Computed values

Formula, System, Method, Voronoi atomic spin population ρ [electrons], s-orbital spin population in the atom's PAW sphere [electrons], PAW-sphere p spin population of the atom [electrons], d-orbital spin population in the atom's PAW sphere [electrons]
wurtzite zinc(II) oxide, "Cu–Li defect pair (Cu_Zn–Li_Zn), charge 0, spin 1, about Cs symmetry, nucleus: Cu with 4 O at 1.85 to 1.92 Å, part of the defect and with the most spin", HSE06 hybrid DFT, 1.003, -0.008, 0.018, 0.974